{"compound": "ZrS2I2", "space_group": "P-1", "system": "+0.5% biaxial strain in the (001) plane", "method": "SevenNet-0+D3(BJ) (machine-learned potential)", "atomic volume [Å3/atom]": 29.0}
{"compound": "SrPdFeP₂", "space_group": "F222", "method": "GGA-PBEsol", "total magnetic moment per atom [μ_B/atom]": 0.00}
{"compound": "sulfur(IV) oxide", "space_group": "Aea2", "system": "pressure: 2 GPa", "method": "evGW@r²SCAN", "calculated direct gap Eg,dir [eV]": 8.076}
{"compound": "Ba₂Pd₂TeSeO₁₂", "space_group": "C2", "system": "at the lattice parameters of Ca₂Pd₂TeSeO₁₂", "method": "r2SCAN meta-GGA", "calculated direct gap Eg,dir [eV]": 1.946}
{"compound": "Zr₄NiPd₃Sn₄", "space_group": "Fmm2", "method": "PBEsol+DMFT", "max. long-lived d moment (PM state) [μB]": 0.080, "largest instantaneous d-electron local moment [μB]": 1.027, "mass enhancement m*/m": 1.032}
{"compound": "Ag2ZnGa2S5", "space_group": "Cm", "system": "-0.5% biaxial strain in the (001) plane", "method": "GGA-PBEsol", "directional harmonic mean hole mass ⟨1/mh*⟩⁻¹ [m₀]": 0.723, "energy relative to the unstrained structure [meV atom⁻¹]": 0.309, "mean in-plane stress σ∥ (positive = tensile) [GPa]": -0.409}
{"compound": "LaZnAlGaSn", "space_group": "P4mm", "method": "PET-OMAD-S (machine-learned potential)", "atomic volume [Å3/atom]": 21.5}
{"compound": "Ba₆CdBiSb", "space_group": "P6̄", "method": "GGA-PBEsol", "ΔHf [eV atom⁻¹]": -0.63}
{"compound": "Rh₂Co", "space_group": "C2/m", "system": "uniaxial [010] strain of +0.75%", "method": "MACE-MPA-0 (machine-learned potential)", "energy relative to the unstrained structure [meV atom⁻¹]": 0.805, "applied uniaxial stress (σ > 0 for tension) [GPa]": 2.564}
{"compound": "Ni₃AuSe", "space_group": "Pm3̄m", "method": "r²SCAN+rVV10", "DOS within ~0.2 eV of EF [states/eV per atom]": 0.580}
{"compound": "Cd₈S₆TeSe", "space_group": "Pm", "method": "DFT-LDA", "effective mass of electrons [m₀]": 0.08}
{"compound": "Zr₄RuAlC₂", "space_group": "P6̄m2", "system": "pressure: 8 GPa", "method": "r2SCAN meta-GGA", "DOS within ~0.2 eV of EF [states/eV per atom]": 0.580}